According to r2SCAN+rVV10 with HSE06 band edges, fcc Al(100)/orthorhombic AlO2H(100) (remark: this method failed a lab check: a barrier's change between two metals on one substrate) has an electron barrier of 3.99 eV and a hole barrier of 3.86 eV.
According to r2SCAN+rVV10 with HSE06 band edges, orthorhombic TiSi(001)/monoclinic HfSe3(001) (remark: this method failed a lab check: a barrier's change between two metals on one substrate) has an electron barrier of 0.156 eV and a hole barrier of 0.671 eV.
At the r2SCAN+rVV10 with HSE06 band edges level, the Sn(100)/CeO2(110) interface shows an electron barrier of 0.875 eV.
At the r2SCAN+rVV10 with HSE06 band edges level, bcc Mo(110)/cubic CuI(110) (remark: this method failed a lab check: a barrier's change between two metals on one substrate) shows an electron barrier of 0.909 eV and a hole barrier of 1.65 eV.